Simulation summary

- CdZn₃S₂Se₂ (space group P3m1), -2.4% (0001) biaxial strain: PBE (remark: doubtful) static permittivity 10